Computed values

Compound & Space group & System & lab value & Functional & Result \\
\hline
In$_3$AlGa$_2$P$_3$As$_3$ & P31m & neutral P$_{As}$ defect (next to 1 Al and 3 In), cell size N$_{atoms}$ = 36 & - & PBE0 & computed maximum gap around the Fermi energy 1.709 eV; computed E$_{LUMO}$ − E$_{HOMO}$ 1.709 eV \\
Ti2SiGeO8 & Immm & Ta substituting for Ti, 1 in 6 & - & LDA & computed maximum gap around the Fermi energy 1.162 eV; computed E$_{LUMO}$ − E$_{HOMO}$ 0.000 eV \\
Cu3TeS3Cl & R3m & - & - & PBEsol & computed maximum gap around the Fermi energy 0.748 eV; computed E$_{LUMO}$ − E$_{HOMO}$ 0.748 eV \\
theta-aluminum oxide & - & - & band gap = 7.4 eV (θ) & PBE0 & computed maximum gap around the Fermi energy 7.238 eV; computed E$_{LUMO}$ − E$_{HOMO}$ 7.238 eV \\
Ga$_3$PAs$_2$ & P3m1 & +0.5% in-plane biaxial strain, (0001)-oriented (pseudocubic {111}) & - & PBE0@PBE & computed maximum gap around the Fermi energy 1.902 eV; computed E$_{LUMO}$ − E$_{HOMO}$ 1.902 eV \\
orthorhombic dicalcium silicide & - & Na$_{Ca}$ defect (4-fold site), on 1 of 16 sublattice sites & undoped Ca2Si (Pnma): band gap = 0.9 eV (298 K, from conductivity slope or optical absorption edge, not stated which) & r2SCAN & computed maximum gap around the Fermi energy 0.284 eV; computed E$_{LUMO}$ − E$_{HOMO}$ 0.000 eV \\
In$_2$Al$_3$SbAs$_4$ & P1 & neutral V$_{Al}$ defect (site 1 of 3), cell size N$_{atoms}$ = 30 & - & r2SCAN+rVV10 & computed maximum gap around the Fermi energy 0.256 eV \\
Cd$_3$ZnTe$_4$ & P$\bar{4}$3m & Ga$_{Zn}$ defect, on 1 of 4 sublattice sites & - & r2SCAN & computed maximum gap around the Fermi energy 0.914 eV; computed E$_{LUMO}$ − E$_{HOMO}$ 0.000 eV \\